| compound | case | functional | strain energy [meV per atom] | uniaxial stress (tension positive) [N/m] |
|---|---|---|---|---|
| molybdenum disulphide | nanosheet, +0.8% uniaxial strain in its plane, at right angles to a shortest lattice vector | PBEsol | 0.663 | 1.047 |